CH4* → CH3* + H* on Ru(0001) already carrying 13.8 × 10¹⁴ CH/cm², in-plane cell area 1.02 nm² by RPBE//rev-vdW-DF2 (remark: not checked against measurements) => surface reaction energy ΔE, each adsorbate in its own cell 2.36 eV
MoO2I2* → MoOI2* + O* on Mo(321) by r2SCAN+rVV10//rev-vdW-DF2 (remark: this method puts whole depositions too far uphill; a bond is so stretched that an adsorbate may be little more than its pieces) => surface reaction energy ΔE, each adsorbate in its own cell -0.75 eV